Compound, Method, Remark, Conduction-band edge of the insulator above that of the semiconductor [eV], Valence-band edge of the semiconductor above that of the insulator [eV]
amorphous Hf0.8P0.2O2.1 on monolayer WSe2, r2SCAN with hybrid band edges, a learned potential made the glass; this method failed its lab check, 1.611, 3.583